V$_2$B$_3$(010) (Cmcm)/Ta$_3$I$_7$(001) (Cmce) junction by r2SCAN+rVV10 (remark: this method failed a lab check: work of separation) → work of separation 0.78 J/m²
anti-CdI2-structured Ta$_2$C(01$\bar{1}$1) covered by Hf(0001) by r2SCAN+rVV10 → work of separation 4.24 J/m², work of adhesion (at most twice the metal's surface energy) 4.24 J/m², contact angle 17 degrees, spacing 2.28 Å
HoTl(111) (Pm$\bar{3}$m)/Ge(111) (Fd$\bar{3}$m) junction by r2SCAN+rVV10 (remark: this method failed a lab check: work of separation) → work of separation 2.05 J/m²
P63/mmc Sm(0001) on F-43m GaSb(110) by r2SCAN+rVV10 (remark: this method failed a lab check: work of separation) → work of separation 2.04 J/m²
V$_3$Sb(100) (Pm$\bar{3}$n)/Zr(10$\bar{1}$0) (P6$_3$/mmc) junction by r2SCAN+rVV10 → work of separation 3.93 J/m², shortest distance across 2.47 Å, contact potential -0.15 eV
Li-ended γ-LiAlO2-structured LiAlO$_2$(101) covered by Pt(001) by r2SCAN+rVV10 (remark: this method failed a lab check: a work of adhesion's change between two substrates) → work of separation 0.93 J/m², work of adhesion (at most twice the metal's surface energy) 0.93 J/m², contact angle 129 degrees
Pnma NiSi(011) on I4/mcm Ta2Si(101) by r2SCAN+rVV10 → work of separation 3.70 J/m², shortest distance across 2.28 Å, contact potential 0.71 eV
TiSi(210) (Pnma)/Ti$_3$O(10$\bar{1}$0) (P$\bar{3}$1c) junction by r2SCAN+rVV10 → work of separation 3.17 J/m², shortest distance across 2.10 Å, contact potential 1.28 eV
SiO$_2$(0001) (quartz type) covered by Ni(111) by r2SCAN+rVV10 (remark: this method failed a lab check: a work of adhesion's change between two substrates) → work of separation 0.34 J/m², work of adhesion (at most twice the metal's surface energy) 0.34 J/m², contact angle 150 degrees; vs measured: Ni on SiO2: work of adhesion = 1.02 J/m² (liquid metal, sessile drop)
Pm-3m ScPt(110) on Pm-3m ZrIr3(110) by r2SCAN+rVV10 → work of separation 4.32 J/m², shortest distance across 2.52 Å, contact potential -1.00 eV
Pt$_3$Te$_4$(0001) (R$\bar{3}$m)/RbTbSe$_2$(10$\bar{1}$4) (R$\bar{3}$m) junction by r2SCAN+rVV10 (remark: this method failed a lab check: work of separation) → work of separation 0.36 J/m²
P63mc CdS(11-20) on Cmc21 Ag2GeS3(100) by r2SCAN+rVV10 → work of separation 0.77 J/m², shortest distance across 2.50 Å, interface dipole 0.33 eV
InS(010) (Pnnm)/GaN(110) (F$\bar{4}$3m) junction by r2SCAN+rVV10 → work of separation 1.83 J/m², shortest distance across 2.22 Å, interface dipole 1.64 eV
Pmn21 Cu2ZnSiS4(010) on P21/m V2O5(001) by r2SCAN+rVV10 → work of separation 0.67 J/m², shortest distance across 1.94 Å, interface dipole -2.12 eV
FeB-structured TiB(210) covered by Al(001) by r2SCAN+rVV10 (remark: this method failed its lab check) → work of separation 3.18 J/m², work of adhesion (at most twice the metal's surface energy) 2.39 J/m², contact angle 0 degrees
Mo$_2$C(010) (Pbcn)/Cu$_2$ZnGeSe$_4$(101) (I$\bar{4}$2m) junction by r2SCAN+rVV10 (remark: this method failed a lab check: work of separation) → work of separation 2.60 J/m²
HfIr$_3$(110) (Pm$\bar{3}$m)/PbTiO$_3$(100) (P4mm) junction by r2SCAN+rVV10 (remark: this method failed a lab check: work of separation) → work of separation 2.05 J/m²
Mg$_3$Sb$_2$(10$\bar{1}$1) (P$\bar{3}$m1)/Zn$_2$SnO$_4$(001) (Imma) [spinel (100)] junction by r2SCAN+rVV10 → work of separation 1.54 J/m², shortest distance across 1.98 Å, interface dipole -0.17 eV
BN(100) (F$\bar{4}$3m)/ZnP$_2$(001) (P4$_3$2$_1$2) junction by r2SCAN+rVV10 → work of separation 1.41 J/m², shortest distance across 1.66 Å, interface dipole 2.71 eV
GaAs(110) (F$\bar{4}$3m)/SrTa$_2$O$_6$(100) (Pnma) junction by r2SCAN+rVV10 → work of separation 0.94 J/m², shortest distance across 2.03 Å, interface dipole 1.67 eV
Pd(110) (Fm$\bar{3}$m)/Ga$_2$AsP(100) (P$\bar{4}$m2) [zincblende (110)] junction by r2SCAN+rVV10 (remark: this method failed a lab check: work of separation) → work of separation 3.04 J/m²
R-3 Mo3Te4(10-11) on C2/c Ta2O5(111) by r2SCAN+rVV10 (remark: this method failed a lab check: work of separation) → work of separation 0.61 J/m²
CuInTe$_2$(110) (I$\bar{4}$2d)/SrAl$_4$O$_7$(001) (C2/c) junction by r2SCAN+rVV10 → work of separation 0.86 J/m², shortest distance across 2.09 Å, interface dipole 0.70 eV
MoO$_2$(101) (P4$_2$/mnm)/TeO$_2$(100) (P4$_1$2$_1$2) junction by r2SCAN+rVV10 (remark: this method failed a lab check: work of separation) → work of separation 1.25 J/m²